We ran PET-MAD-S 1.6 (machine-learned potential) on Na$_{2}$CdSnBr$_{6}$ in R3 and found that its shear modulus (Hill average) is 9.08 GPa, its Young's modulus (Hill average) is 24.16 GPa, its elastic constant C11 is 33.94 GPa, its elastic constant C12 is 17.05 GPa, its elastic constant C13 is 19.09 GPa and its elastic constant C33 is 35.59 GPa.
We ran OFR2 on Sc$_{6}$Bi$_{2}$PS$_{3}$ in C2/m and found that its density of states within about 0.4 eV of the Fermi level is 0.430 states/eV per atom.